- OH-covered m-HfO2(-111) (terminal hydroxyls: 2.3 nm⁻², bridging hydroxyls: 2.3 nm⁻²), HfCl4 adsorbed on a full inhibitor layer of butanethiol (bound by BuSH + OH* → C4H9S* + H2O; 3.8 per nm²), less one molecule per cell,, supercell area 1.31 nm², p_gas = 10 Pa: transition-state theory on ωB97M-V//r²SCAN+rVV10 (remark: not checked against measurements; with estimated vibrations) log10 θ_mol,eq (fractional, non-reactive) at 250 °C 0.0